Simulation summary

Compound & Space group & System & Functional & Work function Φ [eV] \\
\hline
Co-Ag-Al compound Co$_4$AgAl$_5$ & P4/mmm & (110) slab, 8.0 Å thin film & DFT (r2SCAN) & 4.8 \\
ZrFeSb (zirconium iron antimonide) & P6$_3$mc & (10$\bar{1}$0) slab, 11.2 Å thin film & DFT (LDA) & 4.3 \\